We ran r²SCAN+rVV10 on P42/nmc tetragonal ZrO₂, Pr on 18.8% of cation sites, compensating O vacancies on 4.69% of O sites (stress-free, Zr₂₆Pr₆O₆₁ SQS supercell, one configuration) (remark: the tetragonal cell is distorted, and is tetragonal only on average; nearer to cubic than to tetragonal) and found that its effective coordination number of Pr is 7.4, its mean bond length around Pr is 2.419 Å, its effective coordination number of Zr is 6.6, its mean bond length around Zr is 2.150 Å, its effective coordination number of O is 3.4 and its mean bond length around O is 2.177 Å.